Calculated properties

## (100) Bi1 Sb1 Sr4 surface (space group I4mm), 10.0 Å thick layer
vdW-DF-cx results
remark: doubtful: it includes the strain energy of another functional's geometry
surface formation energy: 0.72 J m⁻²

## Ta (space group Im-3m), (001) surface, 4.9 Å film
rVV10 results
remark: doubtful: it includes the strain energy of another functional's geometry
surface formation energy: 2.80 J m⁻²
lab value: Ta (bcc, Im-3m): mean surface energy = 2.9 J/m² (best value, extrapolated to 0 K)

## (001) scheelite-type ZrGeO4 surface, 10.5 Å thick layer
PET-OMat-S (machine-learned potential) results
surface formation energy: 0.85 J m⁻²

## (010) Co1 Fe3 Ni2 surface (space group C2/m), 5.4 Å thick layer
PBEsol results
remark: doubtful: it includes the strain energy of another functional's geometry
surface formation energy: 3.03 J m⁻²

## TaTe4 (space group P4/mcc), (110) surface, 9.4 Å film
PBE results
surface formation energy: 0.13 J m⁻²

## (010) Cd1 S1 Se1 Zn1 surface (space group Pmc21), 7.0 Å thick layer
LDA results
remark: doubtful: it includes the strain energy of another functional's geometry
surface formation energy: 0.50 J m⁻²

## (10-10) 2H-AlN surface, 8.1 Å thick layer
PBEsol results
surface formation energy: 2.31 J m⁻²

## (001) Al1 N3 Zr2 surface (space group I4/mmm), 6.7 Å thick layer
r2SCAN results
remark: doubtful: it includes the strain energy of another functional's geometry
surface formation energy: 1.81 J m⁻²

## β-Ge3N4 (space group P63/m), (0001) surface, 7.8 Å film
PBE results
surface formation energy: 1.92 J m⁻²

## (100) C1 Si5 surface (space group Imm2), 5.3 Å thick layer
PET-OMat-S (machine-learned potential) results
surface formation energy: 1.38 J m⁻²

## (111) CaF2-type NiSi2 surface, 12.4 Å thick layer
PBEsol results
surface formation energy: 1.20 J m⁻²

## (100) ε-Ag3Sn surface, 4.9 Å thick layer
PBE results
surface formation energy: 0.59 J m⁻²